Computed values

formula, system, method, remark, C_Q(⁶⁷Zn) [MHz], ηQ
amorphous Ga-Zn oxide (Ga:Zn = 1:2), "Zn atom (bonded to 4 O; 3.14 Å from the defect) at an O vacancy holding one H (charge +1; as H on metal; the missing O was bonded to 1 Ga and 3 Zn; nearest metals Zn at 1.8 Å, Zn at 1.9 Å, Zn at 2.8 Å, Ga at 3.0 Å and Zn at 3.2 Å)", DFT (r2SCAN), such values missed their lab check; a learned potential made the glass; includes a lasting rearrangement of the glass, -36.5, 0.72